Task: estimate the WC result for cubic F3 Rb1 Sn1 (Pm-3m).
Answer: CBM effective mass 0.37 m₀

Task: estimate the GGA-PBEsol result for Zr2GeSiO8 (I-4) (remark: doubtful).
Answer: c lattice constant 10.51 angstrom

Q: What does GGA-PBEsol give for orthorhombic Ca1 O3 Ti1 (Amm2)?
A: The calculated smallest direct gap is 2.788 eV.
As measured, Ca1 O3 Ti1 (orthorhombic perovskite, Pnma) has a smallest direct gap of 3.5 eV (Gamma-Gamma, approximate).

Task: estimate the r2SCAN+rVV10 result for monoclinic B4 In3 P7 (Cm) (at 2 GPa).
Answer: lattice parameter along the a axis 9.562 angstrom, lattice parameter b 6.876 angstrom, c lattice constant 9.508 angstrom, crystallographic density D_x 3.692 g cm⁻³, mean distance to the closest neighbouring atom 1.976 angstrom and average distance from the P site to its first coordination shell 1.914 angstrom